1. reaction WO2Cl2(g) + 3/8 (CH3)2NNH2(g) → W(s) + 3/4 CO2(g) + 3/8 N2(g) + 2 HCl(g) + 1/2 H2O(g): rev-vdW-DF2 (remark: this method missed its lab check, putting depositions too far uphill) reaction energy without zero-point or thermal corrections 1.63 eV, Gibbs free energy change at 200 °C for gaseous reactants and products each at 1 bar 0.03 eV, Gibbs free energy change at 300 °C for gaseous reactants and products each at 1 bar -0.25 eV, Gibbs free energy change at 400 °C for gaseous reactants and products each at 1 bar -0.55 eV
2. reaction Mo(N(CH3)2)4(g) + 4 NH3(g) → Mo(s) + 8 HCN(g) + 14 H2(g): rev-vdW-DF2 (remark: this method missed its lab check, putting depositions too far uphill) reaction energy without zero-point or thermal corrections 16.48 eV, Gibbs free energy change at 200 °C for gaseous reactants and products each at 1 bar 2.25 eV, Gibbs free energy change at 300 °C for gaseous reactants and products each at 1 bar -0.02 eV, Gibbs free energy change at 400 °C for gaseous reactants and products each at 1 bar -2.33 eV
3. reaction Ru(CH2CHCHCH2)(PhEt)(g) + 9 H2(g) → Ru(s) + 7/2 C2H4(g) + 5 CH4(g), PhEt: ethylbenzene: rev-vdW-DF2 (remark: this method missed its lab check, putting depositions too far uphill) reaction energy without zero-point or thermal corrections -4.84 eV, Gibbs free energy change at 200 °C for gaseous reactants and products each at 1 bar -3.66 eV, Gibbs free energy change at 300 °C for gaseous reactants and products each at 1 bar -3.67 eV, Gibbs free energy change at 400 °C for gaseous reactants and products each at 1 bar -3.64 eV